First-principles data

Co (cobalt) (space group P6$_{3}$/mmc, no. 194), [1$\bar{2}$10] step (for a miscut toward (10$\bar{1}$0)) on the (10$\bar{1}$1) surface, vicinal surface: (30$\bar{3}$2), unreconstructed, step height: one layer, terrace width: 12.5 Å, terrace termination: short d$_{12}$, edge termination: 2nd lowest PBEsol energy, min. CN: 6 (Co) by r2SCAN+rVV10 on rescaled PBEsol geometries (remark: this method missed its lab check; a single point with large forces left, so relaxing it would change the energy; depends on the convention for the terraces' area, here their perpendicular projection) → step formation energy per period 416 meV, step formation energy per length 168.8 meV/Å
the reactant complex of the gas-phase insertion TaH3Cp2 + SiH2 → TaH2(SiH3)Cp2, singlet by ωB97X-D3(BJ) → entropy at 298 K and 1 bar relative to the separated reactants -152.3 J/(mol K), total Hirshfeld charge on the first reactant's atoms 0.34 e